{"formula": "gas-phase reaction Mo(CO)5 + Si(OH)2(OSiH3)2 → MoH(OSi(OH)(OSiH3)2)(CO)5", "case": "second reactant: a molecular model of a geminal silanol; surface modeled: silica", "xc": "PW6B95-D3(BJ)//ωB97X-D3(BJ)", "remark": "not checked against measurements", "298 K activation enthalpy for the singlet channel measured from the separated-reactant asymptote [kJ mol⁻¹]": 70.3}